Calculated properties

the gas-phase ligand exchange RhCl3 + BH3 → RhHCl2 + BH2Cl was studied in ωB97M-V//ωB97X-D3(BJ) (remark: not checked against measurements; a ground state's spin is unsure; part of the path wasn't followed, so the barrier may be higher), where its enthalpy change at 298 K from the separated reactants to the singlet activated complex of step 2 of 2 equals -128.4 kJ/mol.